Simulation summary

r2SCAN + Landauer transport predicts that Sn at the Σ3 (112) symmetric tilt boundary with a [1-10] tilt axis in fcc iridium (on Ir sites, solute coverage 5.52 atoms/nm²) (remark: this method missed its lab check on pure metals' clean boundaries; may not be converged) has an increase in resistance-area product over the clean boundary of 0.28 fΩ m², an area-specific resistance of 0.855 fΩ m², a mean electron reflection probability of 63.1 % and a Landauer conductance per unit area of 0.7379 ×10¹⁵ S/m².
PBEsol+SOC + Landauer transport gives H at the Σ5 (310)[001] symmetric tilt grain boundary in bcc W (interstitial, 6.3 solute atoms per nm²) (remark: the same calculation in r2SCAN missed its lab check on pure metals' clean boundaries; the functionals differ widely on the added resistance; may not be converged) an increase in resistance-area product over the clean boundary of 0.050 fΩ m², an area-specific resistance of 1.29 fΩ m², a mean electron reflection probability of 51.0 % and a Landauer conductance per unit area of 0.3947 ×10¹⁵ S/m².